Simulation summary

* Al$_2$MgRh$_2$ (P4/mbm): r²SCAN L* 78, colour parameter a* 1, yellowness (b*) 3, metric chroma C*$_{ab}$ 3
* NiRuV$_6$ (Pm$\bar{3}$): r²SCAN L* 84, colour parameter a* 1, yellowness (b*) 3, metric chroma C*$_{ab}$ 3
* Ge$_4$Ni$_4$Sc$_3$ (Immm): r²SCAN L* 76, colour parameter a* -1, yellowness (b*) 1, metric chroma C*$_{ab}$ 2
* HfZr2Al (P4/mmm): r²SCAN L* 81, colour parameter a* -1, yellowness (b*) -1, metric chroma C*$_{ab}$ 1
* Bi$_4$ScY$_2$Zr (P2/m): r2SCAN+rVV10 L* 72, colour parameter a* 1, yellowness (b*) 2, metric chroma C*$_{ab}$ 2
* TaMoIr6 (P-6m2): r²SCAN L* 82, colour parameter a* 0.00, yellowness (b*) -1, metric chroma C*$_{ab}$ 1
* Ac$_4$AuS$_7$ (C2/m): r2SCAN+rVV10 L* 52, colour parameter a* -1, yellowness (b*) -5, metric chroma C*$_{ab}$ 5
* CuPd$_8$Sr$_3$ (R3m): r²SCAN L* 78, colour parameter a* 0.00, yellowness (b*) 4, metric chroma C*$_{ab}$ 4
* NbMoGaC (P63mc): r²SCAN L* 73, colour parameter a* 2, yellowness (b*) -5, metric chroma C*$_{ab}$ 6
* C$_4$ScTa$_5$ (C2/m): r²SCAN L* 76, colour parameter a* -1, yellowness (b*) 5, metric chroma C*$_{ab}$ 5
* B (P4$_2$/nnm): r²SCAN L* 51, colour parameter a* 15, yellowness (b*) -8, metric chroma C*$_{ab}$ 17
* HfZrPt2Cu2In2 (P-4m2): r²SCAN L* 72, colour parameter a* 3, yellowness (b*) 2, metric chroma C*$_{ab}$ 4